We ran r²SCAN on tetragonal Ag4Ru5 (space group I4/mmm) and found that its D_calc is 11.41 g/cm3, its average nearest-neighbor distance ⟨dNN⟩ is 2.674 Å, its lattice parameter along the a axis is 2.732 Å, its lattice constant c is 36.54 Å and its average distance from the Ru site to its first coordination shell is 2.834 Å.

When Pb2Zn2SeTe3 (space group P-4m2) is calculated with HSE, the D_calc is 5.973 g/cm3, the average nearest-neighbor distance ⟨dNN⟩ is 2.789 Å, the lattice parameter along the a axis is 4.434 Å, the lattice constant c is 14.24 Å and the mean bond length between the Pb site and its 4 nearest neighbours is 3.108 Å.

We ran HSE on rhombohedral CdLa2MnO6 (space group R3) (R3 ordering, 57% unlike pairs) and found that its D_calc is 6.782 g/cm3, its average nearest-neighbor distance ⟨dNN⟩ is 2.027 Å, its lattice parameter along the a axis is 5.747 Å and its lattice constant c is 27.79 Å.

We ran r²SCAN on Ti3V2Co3 (space group Immm) and found that its D_calc is 6.579 g/cm3, its average nearest-neighbor distance ⟨dNN⟩ is 2.542 Å, its lattice parameter along the a axis is 2.965 Å, its unit cell dimension b is 4.160 Å, its lattice constant c is 17.28 Å and its mean bond length between the Co site and its 8 nearest neighbours is 2.572 Å.